BiFS2Sr [No. 129] by r2SCAN+rVV10 (remark: has imaginary modes) → most imaginary phonon frequency -70 cm-1, highest phonon frequency 389 cm-1, highest longitudinal phonon frequency at gamma 389 cm-1